First-principles data

Compound  Symmetry  System  Method  Remark  EA [eV]  experiment
BaI4(100)  P-1, No. 2  17.2-Å-thick slab  hybrid DFT (HSE06)  -  4.25  -
Sr2Mn2SnO8(110)  C2/m, No. 12  10.4-Å-thick slab  HISS  -  3.09  -
Na2PtI6  R-3, No. 148  two-dimensional (2D) nanosheet, 2-layer stack  HLE17  -  6.41  -
FrYO2(11-20)  P6_3/mmc, No. 194  8.9-Å-thick slab  DFT (r2SCAN)  -  0.79  -
InGaTe3  C2  (100) surface, 12.8 Å film  DFT (PBEsol)  -  4.48  -
In2SeS(110)  Pmn2_1, No. 31  7.6-Å-thick slab  DFT (r2SCAN)  -  4.64  -
double perovskite CaHe2ZrF6(110)  -  6.0-Å-thick slab  DFT (r2SCAN)  -  2.04  -
FeMoO4Cl  P4/nmm  sheet, 1 layer  HSE03  not the ground state  6.20  -
Bi3SbS2Te4  Pm, No. 6  two-dimensional (2D) nanosheet, 1 monolayer  HISS  doubtful  4.39  -
Tl2O2ClBr  Pmm2  sheet, 2 layers  rVV10  doubtful  7.21  -
K2CdSnS4(001)  I-42m, No. 121  16.8-Å-thick slab  r2SCAN+D3(BJ)  -  5.60  -
HfPt2S2Se4  C2/m  sheet, 2 layers  rev-vdW-DF2  -  4.70  -
BaAl2Ge2(101)  I4/mmm, No. 139  4.0-Å-thick slab  DFT (r2SCAN)  -  4.18  -
CdI2  R-3m  sheet, 3 layers  HSE06+D3  -  3.60  -
Cs4RbCuSb2(11-20)  R-3m, No. 166  12.7-Å-thick slab  hybrid DFT (HSE06)  -  1.51  -
2H-Si(10-11)  -  10.3-Å-thick slab passivated with hydrogen  DFT (PBEsol)  -  3.85  -
BaPdO3(010)  C2/m, No. 12  5.6-Å-thick slab  DFT (PBEsol)  -  3.29  -
As2Se3  -  sheet  PBEsol+D3(BJ)  -  4.52  -
Cd2HgSe2Te(11-20)  P3m1, No. 156  4.4-Å-thick slab  DFT (r2SCAN)  -  3.65  -
RbZnP(11-20)  P-6m2, No. 187  10.1-Å-thick slab  DFT (r2SCAN)  -  2.03  -
SnS  -  two-dimensional (2D) nanosheet  WC  -  3.22  -
K3BP2(110)  C2/c, No. 15  6.2-Å-thick slab  HISS  -  1.35  -
Pb3SeTe2(100)  Pmmn, No. 59  8.9-Å-thick slab  DFT (LDA)  -  3.89  -
Pb4SnSe5  C2/m  (110) surface, 8.1 Å film  DFT (r2SCAN)  -  3.58  -
CdZn3S2Te2(11-20)  P3m1, No. 156  4.1-Å-thick slab  DFT (PBEsol)  -  3.26  -
CaY2Se4  Imma  (110) surface, 5.8 Å film  hybrid DFT (HSE06)  -  2.94  -
AuAlClBr3  P1, No. 1  two-dimensional (2D) nanosheet, 2-layer stack  r2SCAN+D4  doubtful  3.99  -
MgZn2WN4  I-42m  (100) surface, 7.0 Å film  N12  -  5.40  -
orthorhombic V2O5(100)  Pmmn, No. 59  3.5-Å-thick slab  vdW-DF3-opt2  -  5.41  V2O5 (Pmmn): electron affinity 6.46 eV
BaMg2Bi2  I4/mmm  (101) surface, 13.2 Å film  AM05  -  3.37  -
ZnAlPS(11-20)  R3m, No. 160  17.2-Å-thick slab  mTASK  -  2.97  -
BeCN2(100)  I-4m2, No. 119  11.8-Å-thick slab  DFT (r2SCAN)  -  2.00  -